Simulation summary

compound; theory; W_sep [J/m²]; shortest interatomic distance across the interface [angstrom]; interface dipole [eV]
Pnma Cd2GeAs4(001) on P-3m1 Er2O2Se(01-11); r²SCAN+rVV10; 0.53; 2.90; 0.44